DFT results

formula  case  functional  remark  thermodynamic charge-state transition energy (+1/0) measured from the valence band top of amorphous InGaZnO4 [eV]
substitutional magnesium (Mg_Ga) near the interface in an amorphous SiO2-on-InGaZnO4 stack, both layers amorphous  2.7 Å into the amorphous InGaZnO4 from interface 1  HISS  one site in one model; a metastable level in HSE06; involves a charge at which the stack's own anions bond to each other; the same calculation in HSE06 missed its lab check  1.71